Computed values

chalcopyrite GaAlAs$_2$ in I$\bar{4}$2d, temperature: 300, grain: 20 by DFT-HSE06 => κ$_L$ along the highest-κ$_L$ direction (BTE, HSE06, 300 K) 40.88 W/mK, mean phonon thermal conductivity κ$_{ph}$ at room temperature for isotopically pure material (Boltzmann transport, HSE06) 40.82 W/mK, four-phonon scattering rate normalized to the total rate for heat-carrying phonons at room temperature (BTE at the HSE06 level) 8.6 %, Λ at κ$_{cum}$/κ$_L$ = 0.5 (HSE06 phonon BTE, 300 K) 465.8 nm, κ$_L$ along a at room temperature (HSE06, BTE) 40.88 W/mK, phononic thermal conductivity κ$_{ph}$ parallel to the crystallographic b axis at room temperature from the BTE at the HSE06 level 40.88 W/mK; vs measured: Al0.5Ga0.5As (alloy, F-43m): thermal conductivity 11 W/(m K) (alloy)